Calculated properties

HSE06+D3 run on C2HgN2S2 in C2/m, at 1 GPa finished: calculated minimum direct energy gap = 3.545 eV
hybrid DFT (HSE06) run on tetragonal Rb2TaSI5 in I4mm finished: calculated minimum direct energy gap = 1.851 eV
DD-PBE0 run on rhombohedral bismuth selenide chloride in R3m finished: calculated minimum direct energy gap = 1.973 eV
DSH run on rhombohedral MgCd3S2Se2 in R3m, biaxially strained by +2% in the (0001) plane, cell otherwise fixed finished: calculated minimum direct energy gap = 1.575 eV
HISS run on Ba2AgAuSb2 in Pc finished: calculated minimum direct energy gap = 0.669 eV
DFT-LDA run on solid hydrogen peroxide (HO) in P41212 finished: calculated minimum direct energy gap = 4.745 eV
hybrid DFT (HSE06) run on CdBeZn2O4 in I-42m finished: calculated minimum direct energy gap = 2.714 eV
MS-B86bl run on CdO in I4/m, +3.6% uniaxial strain along [100], other dimensions held finished: calculated minimum direct energy gap = 0.480 eV; vs measured: unstrained CdO (phase not stated): smallest direct gap 2.28 eV (100 K, thermoreflectance)